A Ga atom (bonded to 4 O; 3.25 Å from the defect) at an O vacancy (charge 0; the missing O was bonded to 2 Ga and 1 Zn; nearest metals Ga at 1.7 Å, Ga at 1.7 Å, Zn at 2.8 Å, Ga at 3.2 Å and Ga at 3.3 Å) in amorphous phase of In-Ga-Zn-O with 1:3:2 cation stoichiometry was studied in HSE06 on r²SCAN geometries (remark: such values missed their lab check; a learned potential made the glass; the sign means little, as η is near 1), where its C_Q(⁷¹Ga) equals -8.1 MHz. Within r2SCAN, a Ga atom (bonded to 5 O at 1.88 to 2.04 Å) in amorphous Ga-Zn oxide (Ga:Zn = 5:1) (defect-free, quenched sample 7) (remark: such values missed their lab check; a learned potential made the glass; the sign means little, as η is near 1) is found to have a C_Q(⁷¹Ga) of 29.0 MHz and an asymmetry parameter of the nuclear quadrupole interaction of 0.96. A Ga atom (with a share of the trapped electrons; neighbours O at 1.92, 1.94, 2.04 and 2.21 Å; nearest metal Ga at 2.64 Å; 1.66 Å from the defect) at an O vacancy (charge 0; the missing O was bonded to 1 In and 3 Ga; nearest metals Ga at 1.6 Å, Ga at 1.7 Å, Ga at 2.3 Å, In at 2.7 Å and Ga at 3.2 Å) in amorphous In-Ga mixed oxide with a molar In-to-Ga ratio of 1:2 was studied in LAK on r²SCAN geometries (remark: such values missed their lab check; a learned potential made the glass), where its C_Q(⁷¹Ga) equals -18.3 MHz and its asymmetry parameter of the nuclear quadrupole interaction equals 0.69. Within LAK on r²SCAN geometries, a Ga atom (neighbours O at 1.80, 1.83 and 1.89 Å; H at 1.65 Å; nearest metal Zn at 3.11 Å; 1.65 Å from the defect) at an O vacancy holding one H (charge -1; as H on metal; the missing O was bonded to 2 Ga and 2 Zn; nearest metals Ga at 1.7 Å, Zn at 2.1 Å, Ga at 2.3 Å, Zn at 2.4 Å and Zn at 2.8 Å) in amorphous Ga-Zn oxide (Ga:Zn = 1:1) (remark: such values missed their lab check; a learned potential made the glass; it may ionize in a larger cell; metals trap two of the electrons) is found to have a C_Q(⁷¹Ga) of 18.0 MHz and an asymmetry parameter of the nuclear quadrupole interaction of 0.66. Within LAK on r²SCAN geometries, a Ga atom (neighbours O at 1.81, 1.89 and 1.89 Å; H at 1.59 Å; nearest metal Ga at 3.12 Å; 1.59 Å from the defect) at an O vacancy holding one H (charge +1; as H on metal; the missing O was bonded to 3 Ga; nearest metals Ga at 1.8 Å, Ga at 1.9 Å, Ga at 2.2 Å, Ga at 3.6 Å and Ga at 3.8 Å) in amorphous In-Ga mixed oxide with a molar In-to-Ga ratio of 1:5 (remark: such values missed their lab check; a learned potential made the glass) is found to have a C_Q(⁷¹Ga) of -14.9 MHz and an asymmetry parameter of the nuclear quadrupole interaction of 0.22. A Ga atom (bonded to 4 O; 2.46 Å from the defect) at interstitial H (charge +1; as a hydroxyl; nearest metals Ga at 2.5 Å, Zn at 2.5 Å, Zn at 2.6 Å, In at 2.8 Å and Ga at 3.0 Å) in amorphous phase of In-Ga-Zn-O with 1:2:1 cation stoichiometry was studied in LAK on r²SCAN geometries (remark: such values missed their lab check; a learned potential made the glass), where its C_Q(⁷¹Ga) equals 17.5 MHz. A Ga atom (bonded to 4 O at 1.85 to 1.87 Å) in amorphous phase of In-Ga-Zn-O with 1:3:6 cation stoichiometry (defect-free, melt-quenched sample 8) was studied in r2SCAN (remark: such values missed their lab check; a learned potential made the glass; the sign means little, as η is near 1), where its C_Q(⁷¹Ga) equals 9.1 MHz and its asymmetry parameter of the nuclear quadrupole interaction equals 0.97. A Ga atom (bonded to 5 O at 1.83 to 2.22 Å) (the higher in coupling of 2 such) in amorphous phase of In-Ga-Zn-O with 3:2:1 cation stoichiometry (defect-free, melt-quenched sample 4) was studied in r2SCAN (remark: such values missed their lab check; a learned potential made the glass), where its C_Q(⁷¹Ga) equals 23.7 MHz and its asymmetry parameter of the nuclear quadrupole interaction equals 0.67. Within r2SCAN, a Ga atom (bonded to 5 O at 1.91 to 1.99 Å) in amorphous phase of In-Ga-Zn-O with 4:1:1 cation stoichiometry (defect-free, melt-quenched sample 5) (remark: such values missed their lab check; a learned potential made the glass) is found to have a C_Q(⁷¹Ga) of 9.8 MHz and an asymmetry parameter of the nuclear quadrupole interaction of 0.31. Within HSE06 on r²SCAN geometries, a Ga atom (neighbours O at 1.81, 1.82, 1.86 and 1.89 Å; nearest metal Zn at 2.92 Å; 2.44 Å from the defect) at interstitial H (charge +1; as a hydroxyl; nearest metals Ga at 2.4 Å, In at 2.7 Å, Ga at 3.0 Å, Zn at 3.1 Å and Ga at 3.4 Å) in amorphous phase of In-Ga-Zn-O with 1:4:1 cation stoichiometry (remark: such values missed their lab check; a learned potential made the glass) is found to have a C_Q(⁷¹Ga) of 15.4 MHz and an asymmetry parameter of the nuclear quadrupole interaction of 0.83. Within r2SCAN, a Ga atom (bonded to 4 O; 3.38 Å from the defect) at an O vacancy with one H 2.8 Å away (charge -1; as H on metal; the missing O was bonded to 2 In, 1 Ga and 1 Zn; the metals nearest to the vacant site are In at 1.5 Å, In at 2.1 Å, Zn at 2.2 Å, Ga at 2.2 Å and Ga at 3.4 Å) in amorphous In-Ga-Zn oxide (In:Ga:Zn = 3:1:2) (remark: such values missed their lab check; a learned potential made the glass; metals trap two of the electrons, and in HSE06 such forms are almost never as stable as charge +1) is found to have a C_Q(⁷¹Ga) of 22.6 MHz and an asymmetry parameter of the nuclear quadrupole interaction of 0.37. Within r2SCAN, a Ga atom (bonded to 4 O; 2.77 Å from the defect) at interstitial H (charge -1; as a hydroxyl; nearest metals In at 2.6 Å, Ga at 2.7 Å, In at 2.8 Å, Ga at 2.8 Å and In at 2.8 Å) in amorphous phase of In-Ga-Zn-O with 2:2:1 cation stoichiometry (remark: such values missed their lab check; a learned potential made the glass; metals trap two of the electrons, and in HSE06 such forms are almost never as stable as charge +1; includes a lasting rearrangement of the glass) is found to have a C_Q(⁷¹Ga) of 13.7 MHz and an asymmetry parameter of the nuclear quadrupole interaction of 0.20. Within HSE06 on r²SCAN geometries, a Ga atom (bonded to 4 O; 3.86 Å from the defect) at an O vacancy (charge 0; the missing O was bonded to 2 In and 2 Ga; nearest metals In at 1.8 Å, Ga at 1.8 Å, In at 2.1 Å, Ga at 2.3 Å and Ga at 3.7 Å) in amorphous In-Ga mixed oxide with a molar In-to-Ga ratio of 2:1 (remark: such values missed their lab check; a learned potential made the glass) is found to have a C_Q(⁷¹Ga) of 16.7 MHz. Within HSE06 on r²SCAN geometries, a Ga atom (bonded to 4 O; 3.59 Å from the defect) at an O vacancy holding two H (charge 0; as two H on metals; the missing O was bonded to 4 Zn; nearest metals Zn at 1.6 Å, Zn at 1.8 Å, Zn at 2.3 Å, Zn at 2.6 Å and Zn at 3.4 Å) in amorphous Ga-Zn mixed oxide with a molar Ga-to-Zn ratio of 1:2 (remark: such values missed their lab check; a learned potential made the glass; the sign means little, as η is near 1) is found to have a C_Q(⁷¹Ga) of 8.4 MHz. A Ga atom (with a share of the trapped electrons; neighbours O at 1.87, 1.89 and 1.93 Å; nearest metal In at 2.69 Å; 1.6 Å from the defect) at an O vacancy (charge 0; the missing O was bonded to 1 In and 2 Ga; nearest metals Ga at 1.6 Å, In at 1.7 Å, Ga at 2.8 Å, Ga at 3.2 Å and Ga at 3.6 Å) in amorphous phase of In-Ga-Zn-O with 2:3:1 cation stoichiometry was studied in HSE06 on r²SCAN geometries (remark: such values missed their lab check; a learned potential made the glass; includes a lasting rearrangement of the glass), where its C_Q(⁷¹Ga) equals -13.6 MHz and its asymmetry parameter of the nuclear quadrupole interaction equals 0.43. A Ga atom (bonded to 4 O at 1.83 to 1.88 Å) (the higher in coupling of 2 such) in amorphous In-Ga-Zn oxide (In:Ga:Zn = 1:1:4) (defect-free, quenched sample 5) was studied in HSE06 on r²SCAN geometries (remark: such values missed their lab check; a learned potential made the glass), where its C_Q(⁷¹Ga) equals 15.8 MHz.